{"formula": "GaAs–AlAs mixed crystal with 40% AlAs and Mg impurities at a density of 10^18.3 cm⁻³ (growth conditions: 850 °C, anion share 0.7)", "xc": "HSE (33% exact exchange) with PBEsol spin-orbit shift", "E_A − E_V [eV]": 0.0418}
{"formula": "hafnium orthosilicate", "sg": "No. 141", "xc": "DFT (r2SCAN)", "ρ_calc [g/cm3]": 6.95, "formation energy with respect to competing phases [meV/atom]": -40, "cohesive energy per atom [eV per atom]": 7.18, "experiment": "density 7 g/cm³ (tetragonal, 298 K)"}
{"formula": "vacancy-ordered double perovskite potassium hexachlorotitanate", "sg": "No. 225", "xc": "TASK", "calculated E_g^dir − E_g (TASK) [eV]": 0.01}
{"formula": "magnesium cyanamide", "sg": "No. 166", "xc": "DFT (r2SCAN)", "enthalpy of formation [eV per atom]": -0.76, "experiment": "formation enthalpy -61 kcal/mol (298 K)"}
{"formula": "ZrCoSn (11-21)", "sg": "No. 189", "xc": "learned potential, on a structure that it relaxed and DFT didn't", "ΔE_C* (MLFF energy and relaxation, not DFT-relaxed) [eV]": 1.69, "E_ads of CH3 (MLIP energy and geometry, no DFT relaxation) [eV]": -0.29, "E_ads(C) − E_ads(CH3) (ML potential energies and geometry, not DFT-relaxed) [eV]": 1.99}
{"formula": "CuI with 10^16 sodium dopant atoms per cubic centimetre, synthesized at 350 °C with the anion share set to 0.69", "xc": "HSE (33% exact exchange) defect energies in mass action", "common logarithm of the number of holes per cubic centimeter": 19.93, "common logarithm of the solubility per cubic centimeter": 14.64, "supersaturation expressed as a chemical potential difference [eV]": 0.169}
{"formula": "lanthanum tantalate", "sg": "No. 15", "xc": "DFT (r2SCAN)", "enthalpy of formation [eV per atom]": -3.52}
{"formula": "LiLa2HO3", "sg": "No. 71", "xc": "DFT (r2SCAN)", "ρ_calc [g/cm3]": 6.38, "formation energy with respect to competing phases [meV/atom]": -17, "cohesive energy per atom [eV per atom]": 5.69, "experiment": "density 6.4 g/cm³ (orthorhombic, approximate value)"}